Computed values

| formula | symmetry | system | method | cell volume per atom [A^3/atom] |
|---|---|---|---|---|
| MgCuSTe | P4/mmm | under 1.5 GPa pressure | PET-OMat-S (machine-learned potential) | 19.7 |
| HfAl2F8 | C2/m | under biaxial strain of +2% in the (010) plane | DFT-HSE06 | 14.0 |
| AlInGa2PSb3 | P1 | - | DFT-r2SCAN | 28.2 |
| ordered Sn0.1875Ge0.75Si0.0625 | R3m | under biaxial strain of +1.6% in the (0001) plane | DFT-r2SCAN | 25.6 |
| LuAsO3 | R3m | - | PBEsol0+SOC | 16.1 |
| In2Au4BiSb | Amm2 | -0.8% uniaxial strain along [010] | PET-OMAD-S (machine-learned potential) | 21.6 |
| HfSn2SSe5 | P3m1 | ε_[1-100] = +1.5%, uniaxial | r2SCAN+D3(BJ) | 25.6 |
| AuCd2 | Immm | - | DFT-r2SCAN | 19.9 |